DFT results

crystal	symmetry	system	theory	result	experimental value
Na3SbS4	Cmc21	-	PBE	mass per unit volume 2.75 g cm⁻³; formation energy ΔEcp relative to the most competing phases 5 meV per atom; E_coh per atom 3.05 eV per atom	-
Li6O(O2)2	P31m, trigonal	-	r²SCAN	mass per unit volume 2.16 g cm⁻³; formation energy ΔEcp relative to the most competing phases 55 meV per atom; E_coh per atom 3.75 eV per atom	-
Be2Al	P6_3/mmc, hexagonal	-	r²SCAN	mass per unit volume 2.41 g cm⁻³; E_coh per atom 3.67 eV per atom; DOS at EF 0.31 per eV per atom	-
Ce3V2N6	I4/mmm, tetragonal	-	r²SCAN	mass per unit volume 7.11 g cm⁻³; E_coh per atom 6.13 eV per atom; DOS at EF 0.40 per eV per atom	-
Tm2MgO4	Fd-3m, cubic	-	r²SCAN	mass per unit volume 7.41 g cm⁻³; formation energy ΔEcp relative to the most competing phases 154 meV per atom	-
Gd2Rh6B	P4/mmm, tetragonal	-	r²SCAN	mass per unit volume 11.25 g cm⁻³; formation energy ΔEcp relative to the most competing phases 64 meV per atom; E_coh per atom 5.85 eV per atom; DOS at EF 0.81 per eV per atom	-
Gd3CBr3	I4132	-	r2SCAN+rVV10	mass per unit volume 7.15 g cm⁻³; formation energy ΔEcp relative to the most competing phases 7 meV per atom; E_coh per atom 5.09 eV per atom; DOS at EF 0.31 per eV per atom	-
LiLaTe2	Fm-3m, cubic	-	PBE	mass per unit volume 5.74 g cm⁻³; formation energy ΔEcp relative to the most competing phases 187 meV per atom; E_coh per atom 3.88 eV per atom	-
Mn3CrO6	Ia-3	-	r2SCAN+U	mass per unit volume 4.98 g cm⁻³; formation energy ΔEcp relative to the most competing phases -22 meV per atom	-
YIrSn	P-62m, hexagonal	no spin	r²SCAN	mass per unit volume 10.49 g cm⁻³; E_coh per atom 5.74 eV per atom; DOS at EF 0.79 per eV per atom	-
Mn3Fe3O8	R-3m	-	r²SCAN	mass per unit volume 5.10 g cm⁻³; formation energy ΔEcp relative to the most competing phases 8 meV per atom; E_coh per atom 5.17 eV per atom; DOS at EF 0.39 per eV per atom	-
NdAu4Sb12	Im-3, cubic	-	r²SCAN	mass per unit volume 8.39 g cm⁻³; formation energy ΔEcp relative to the most competing phases 175 meV per atom; DOS at EF 0.49 per eV per atom	-
CrVO3	R3c, rhombohedral	-	r2SCAN+U	mass per unit volume 5.05 g cm⁻³; formation energy ΔEcp relative to the most competing phases 4 meV per atom	-
YTa3Os2	P4/mmm, tetragonal	-	r²SCAN	mass per unit volume 15.67 g cm⁻³; formation energy ΔEcp relative to the most competing phases 80 meV per atom; E_coh per atom 7.65 eV per atom; DOS at EF 0.48 per eV per atom	-
Gd2NiSnO6	P2_1/c, monoclinic	-	r²SCAN	mass per unit volume 8.05 g cm⁻³; formation energy ΔEcp relative to the most competing phases 34 meV per atom; E_coh per atom 5.97 eV per atom	-
NiBe3	P6_3/mmc, hexagonal	no spin	r²SCAN	mass per unit volume 4.26 g cm⁻³; E_coh per atom 4.29 eV per atom; DOS at EF 0.289 per eV per atom	-
NaCuMnS2	P4/nmm, tetragonal	-	r²SCAN	mass per unit volume 3.40 g cm⁻³; formation energy ΔEcp relative to the most competing phases 123 meV per atom; E_coh per atom 3.67 eV per atom; DOS at EF 0.44 per eV per atom	-
Sc2Si3	Pmma, orthorhombic	no spin	r²SCAN	mass per unit volume 3.33 g cm⁻³; E_coh per atom 5.03 eV per atom; DOS at EF 0.43 per eV per atom	-
ZnAl3SiN5	P1, triclinic	-	r²SCAN	mass per unit volume 3.91 g cm⁻³; formation energy ΔEcp relative to the most competing phases 8 meV per atom; E_coh per atom 5.44 eV per atom	-
ZrSeS	Pnma, orthorhombic	-	r2SCAN+D3	mass per unit volume 4.52 g cm⁻³; formation energy ΔEcp relative to the most competing phases 7 meV per atom	-
Rb2Co3As2O9	C2, monoclinic	-	r²SCAN	mass per unit volume 4.62 g cm⁻³; E_coh per atom 4.34 eV per atom	-
AlIrS3	R3c	-	r²SCAN	mass per unit volume 6.24 g cm⁻³; formation energy ΔEcp relative to the most competing phases 32 meV per atom; E_coh per atom 4.76 eV per atom	-
HfCo3B2	Cmmm, orthorhombic	no spin	PBE	mass per unit volume 10.22 g cm⁻³; E_coh per atom 6.25 eV per atom; DOS at EF 0.45 per eV per atom	-
TiRh6B3	P63mc	-	PBEsol	mass per unit volume 10.01 g cm⁻³; DOS at EF 0.76 per eV per atom	-
Na2MoTcO6	I4/m	-	r²SCAN	mass per unit volume 4.95 g cm⁻³; formation energy ΔEcp relative to the most competing phases 51 meV per atom; E_coh per atom 5.13 eV per atom; DOS at EF 0.09 per eV per atom	-
YBr	P2_1/m, monoclinic	-	r2SCAN+rVV10	mass per unit volume 4.85 g cm⁻³; formation energy ΔEcp relative to the most competing phases 32 meV per atom; E_coh per atom 4.35 eV per atom; DOS at EF 0.37 per eV per atom	-
CaEu2BN3	P4/mmm, tetragonal	-	r²SCAN	mass per unit volume 6.07 g cm⁻³; formation energy ΔEcp relative to the most competing phases 15 meV per atom; E_coh per atom 5.10 eV per atom; DOS at EF 0.16 per eV per atom	-
MnO(OH)	Fdd2, orthorhombic	-	r2SCAN+U	mass per unit volume 4.29 g cm⁻³	MnO(OH) (manganite, P21/c): density = 4.3 g/cm³ (specific gravity)
CaMg5As4	P-3m1, trigonal	-	r2SCAN+rVV10	mass per unit volume 3.48 g cm⁻³; formation energy ΔEcp relative to the most competing phases 12 meV per atom; E_coh per atom 3.30 eV per atom	-
AuInTeSe	Pbam, orthorhombic	-	PBEsol	mass per unit volume 7.55 g cm⁻³	-
K3CoF6	C2/c, monoclinic	-	r2SCAN+U	mass per unit volume 3.12 g cm⁻³; formation energy ΔEcp relative to the most competing phases -24 meV per atom	K3CoF6 (phase not stated): density = 3.11 g/cm³
Y2Ni2Al	Immm	-	r²SCAN	mass per unit volume 5.73 g cm⁻³; formation energy ΔEcp relative to the most competing phases -11 meV per atom; E_coh per atom 4.75 eV per atom; DOS at EF 0.58 per eV per atom	-